Compound & Space group & Case & Theory & Remark & Result \\
\hline
AgCoTa2 & Pmm2 & - & EAM (force field) & doubtful: it relaxed to a cell whose proportions differ from the given one's by over 8%; without LO-TO splitting & highest-frequency Γ mode without LO–TO splitting 201 cm^-1 \\
Zn2CsI5 & C2 & - & DFT-HSE06 & - & Debye temperature Θ_D from the average sound velocity 80.36 K \\
Ge3Si2C & Cm & - & PET-OMAD-S (machine-learned potential) & - & bulk modulus B 101 GPa \\
Mo2ZrSe4Te2 & Cm & +3% (010) biaxial strain, out-of-plane dimension fixed & DFT-HSE06 & - & calculated band-gap energy 0.0 eV \\
MoNb3V2C4 & P3m1 & - & rMS-RPBEl & - & net magnetization 0.1 μB per atom \\
CrMo2ZrN4 & P3m1 & - & DFT-PBEsol & - & reflectivity at 589 nm 63.22 %; n at 589 nm 2.582; optical extinction coefficient at a wavelength of 589 nm 3.905; n at 193 nm 2.375; optical extinction coefficient at a wavelength of 193 nm 2.006 \\
Ti6AgSe8 & R-3 & - & SevenNet-l3i5 (machine-learned potential) & - & elastic stiffness constant C44 12.50 GPa; Poisson's ratio (Hill) 0.365; longitudinal wave velocity of the polycrystalline aggregate 3.408 km s⁻¹; polycrystalline shear wave velocity 1.571 km s⁻¹; Debye temperature Θ_D from the average sound velocity 185.3 K \\
MgTi3 & Pm-3m & - & DFT-PBEsol & - & calculated band-gap energy 0.0 eV \\
Rh2TiTa & P4/mmm & - & DFT-r2SCAN & - & ΔE_f -0.6 eV per atom \\
ZnCu2GeS4 & Aem2 & - & PET-OMat-S (machine-learned potential) & - & Hill-averaged shear modulus G_H 34.07 GPa; Young's modulus E in the Hill approximation 88.55 GPa; maximum zone-centre vibrational frequency of the computational cell 365.9 cm^-1; ΔE relative to the I-4 configuration 7.057 meV/atom; Poisson's ratio (Hill) 0.299; longitudinal wave velocity of the polycrystalline aggregate 5.272 km s⁻¹ \\
Nb3Se2 & I4/mmm & (001) biaxial strain, ε = +1% & SOGGA & - & calculated band-gap energy 0.0 eV \\
CoTi4Se8 & C2/m & - & DFT-PBEsol & - & electronic density of states near the Fermi level (within about 0.4 eV) 0.523 states/eV per atom; spin polarization near the Fermi level -6.05 %; largest on-site spin moment 0.795 μB \\
Mg6Se5S & P-62m & - & MACE-MPA-0 (machine-learned potential) & - & Hill-averaged shear modulus G_H 32.72 GPa; Young's modulus E in the Hill approximation 83.56 GPa; elastic stiffness constant C11 108.5 GPa; elastic stiffness constant C12 43.94 GPa; elastic stiffness constant C13 27.84 GPa; elastic stiffness constant C33 147.5 GPa \\
Pt3TiTa4 & Cmmm & - & GAM & - & calculated band-gap energy 0.0 eV \\
Zn4Hg3Te7 & R3m & ordered, space group R3m, 43% unlike pairs & DFT-r2SCAN & - & hole effective mass (harmonic mean over directions) 0.119 mₑ \\
NiAuPd3Al & P-6m2 & - & DFT-HSE06 & - & electronic density of states near the Fermi level (within about 0.2 eV) 0.266 states/eV per atom \\
MnNiSrGe2 & I-4m2 & (110) biaxial strain, ε = -0.5% & MACE-MPA-0 (machine-learned potential) & - & strain energy per atom 0.370 meV/atom; average in-plane stress (tensile positive) -0.637 GPa \\
AuSb3O6 & P2/m & keeping the AuBi3O6 lattice & r2SCAN0 & - & calculated smallest direct gap 2.627 eV \\
Ga8Mn3Hf & P3m1 & under an applied pressure of 6 GPa & DFT-r2SCAN & - & volume per atom 15 Å³/atom \\
SrMnIn3 & Pm-3m & -1% uniaxial strain along [001] & PBEsol+DMFT & - & largest persistent d-electron local moment in the paramagnet 3.000 μB; largest instantaneous d-shell magnetic moment 3.296 μB \\
AlAg6Ni & P4/mmm & - & DFT-r2SCAN & - & calculated band-gap energy 0.0 eV \\
In3Al3P2Sb3As & P1 & - & MACE-MPA-0 (machine-learned potential) & - & bulk modulus B 58 GPa \\
ZrPd2Sb & P63/mmc & - & DFT-r2SCAN & - & electronic density of states near the Fermi level (within about 0.2 eV) 0.572 states/eV per atom; Hill-averaged shear modulus G_H 41.36 GPa; Young's modulus E in the Hill approximation 113.5 GPa; elastic stiffness constant C11 221.3 GPa; elastic stiffness constant C12 154.9 GPa; elastic stiffness constant C13 103.7 GPa \\
Co4NbTi & P4_122 & - & DFT-PBEsol & - & ΔE_f -0.3 eV per atom \\
AlAu6La2 & P-3m1 & +1.6% axial strain in the [0001] direction & r2SCAN+rVV10+SOC & - & electronic density of states near the Fermi level (within about 0.2 eV) 0.431 states/eV per atom \\
C8H26Al2N4 & P-1 & under an applied pressure of 1.5 GPa & r2SCAN+D3(BJ) & - & volume per atom 7 Å³/atom \\
CdLiRbSe2 & I-4m2 & - & DD-RSH-CAM & - & calculated smallest direct gap 3.052 eV \\
AuK4I2Cl & P-1 & - & DFT-r2SCAN & - & electron effective mass 0.63 mₑ \\
CoFeBa6C8 & P-1 & - & DFT-PBEsol & - & electronic density of states near the Fermi level (within about 0.4 eV) 0.475 states/eV per atom; spin polarization near the Fermi level -26.39 %; largest on-site spin moment 1.293 μB \\
C6Cl4S4 & P2_1/c & - & rVV10 & - & volume per atom 20 Å³/atom \\
Sn2CaBa3O9 & P-3m1 & (10-10) biaxial strain, ε = -3% & MACE-MPA-0 (machine-learned potential) & - & volume per atom 15 Å³/atom \\
BaCdNH & P63mc & - & WC & - & electron effective mass 0.24 mₑ \\